Calculated properties

r²SCAN predicts that Cl trapped at a vacancy of W in WSi2 [I4/mmm, #139] (Cl coordinated by 5 Si) (remark: not checked against measurements) has a binding energy Eb between the vacancy and the Cl interstitial (zero-point vibrations omitted, positive if binding is favourable) of 6.07 eV and a ZPE-corrected binding energy of interstitial chlorine to the vacancy (positive for attraction) of 6.09 eV.
r²SCAN predicts that Cl trapped at a vacancy of Si in Mo3Si [Pm-3n, #223] (Cl coordinated by 12 Mo) (remark: not checked against measurements) has a binding energy Eb between the vacancy and the Cl interstitial (zero-point vibrations omitted, positive if binding is favourable) of 6.22 eV and a ZPE-corrected binding energy of interstitial chlorine to the vacancy (positive for attraction) of 6.26 eV.